Computed values

Crystal	System	Theory	Remark	Result
free-standing (111)-cut slab of Pbca TiO2 (brookite) containing 4 layers of metal atoms	HF adsorbed on both surfaces at 4 per 74 Å² each, indexed to lattice parameters 9.2, 5.4 and 5.1 Å	r2SCAN+rVV10	not checked against measurements	average net cation charge from Bader analysis in cation layer 1 from the surface, mean of both surfaces 2.36 e; average net cation charge from Bader analysis in cation layer 2 from the surface, mean of both surfaces 2.35 e
alpha-alumina	interstitial Ir atom (Ir_i), charge +2, spin 1/2, about Ci symmetry, nucleus: Al with 6 O at 1.81 to 2.09 Å, 2.87 Å from the atom with the most spin, mean of 2 alike	HSE06	the isotropic part lacks core polarization	isotropic hyperfine parameter a for ²⁷Al -3.03 MHz; b(²⁷Al) = (A∥ − A_iso)/2 0.66 MHz
the aqueous conversion of [WOCl(OH)4]²⁻ (octahedral, doublet) to [WO2Cl(OH)2]²⁻ (trigonal bipyramidal, doublet)	balanced by liquid water	r2SCAN-D4/SMD//B3LYP-D4 with no outer waters	not checked against measurements	ΔG° at 25 °C 12.2 kJ mol⁻¹
gaseous ZrCl3(hfac)	name: trichloro(hexafluoroacetylacetonato)zirconium	ωB97M-V//ωB97X-D3(BJ)	not checked against measurements	ionisation energy (vertical) 10.77 eV; adiabatic ionization potential 10.15 eV; electron affinity at the fixed neutral geometry 2.34 eV; electron affinity E(optimized neutral) − E(optimized anion) 3.08 eV; vertical detachment energy of the anion 3.70 eV
gaseous TeOF2	name: difluorooxotellurium	binary-encounter-Bethe (BEB) theory on G0W0 levels//ωB97X-D3(BJ)	not checked against measurements	total electron ionization cross section at 100 eV 7.79 Å²; total electron ionization cross section at 200 eV 6.77 Å²; total electron ionization cross section at 500 eV 4.29 Å²; total electron ionization cross section at 1000 eV 2.68 Å²
amorphous 2:3:1 indium-gallium-zinc oxide	O atom (neighbours In at 2.07 Å (which has 5 O), In at 2.13 Å (6 O), In at 2.15 Å (6 O), In at 2.54 Å (4 O); 3.6 Å from the defect) at an O vacancy holding one H (charge -1; as H on metal; the missing O was bonded to 1 In and 2 Ga; nearest metals Ga at 1.7 Å, In at 1.8 Å, Ga at 2.1 Å, Ga at 3.0 Å and Ga at 3.5 Å)	LAK ΔSCF on r2SCAN geometries	not checked against measurements; a learned potential made the glass; the structure isn't a minimum in HSE06; metals trap two of the electrons, and in HSE06 such forms are almost never as stable as charge +1; includes a lasting rearrangement of the glass; without the cell's charged background, about 0.2 eV higher per unit of positive charge	EB(O 1s) − ⟨EB(O 1s, defect-free film)⟩ -0.64 eV
Mo migration in bulk Rh	-	RPBE	the same calculation in r2SCAN missed its lab check	relative energy of substitutional Mo, referenced to the most stable Mo state there 0.00 eV; substitutional molybdenum–rhodium vacancy pair energy relative to the most stable molybdenum state there 1.63 eV
the reaction AlCl3I* → AlCl3* + I* on Al/Cu-terminated η2-CuAl(001) (axes b < c < a)	-	harmonic transition-state theory on rev-vdW-DF2	this method missed its lab check on barriers	200 °C forward rate constant, log10(k/s⁻¹) 11.4; 300 °C forward rate constant, log10(k/s⁻¹) 11.5; 400 °C forward rate constant, log10(k/s⁻¹) 11.6; log10(k_rev/s⁻¹) at 300 °C, per site at unit coverages 8.1